Calculated properties

Q: What does r²SCAN give for a sheet of TaGaOCl4?
A: The CBM depth below vacuum is 5.00 eV.

Task: estimate the LDA result for the (10-10) surface of Zn6S5Se in P31m (5.7 Å film).
Answer: CBM depth below vacuum 3.69 eV